DFT results

Formula, Symmetry, Case, Theory, Mean atomic volume [Å3/atom]
NbRb2CsSe3Te, Cm, +1% uniaxial strain along [010], r²SCAN, 40.2